| formula | symmetry | theory | result |
|---|---|---|---|
| Rb3Al4SbBr12 | I23, no. 197 | r²SCAN+rVV10 | magnetic moment per atom 0.0 μ_B/atom |
| LiMnSb | R-3m, no. 166 | DFT (r2SCAN) | D_calc 4.48 g/cm3; formation energy ΔE_cp relative to the most competing phases 38 meV atom⁻¹; crystal binding energy relative to isolated atoms 2.93 eV atom⁻¹ |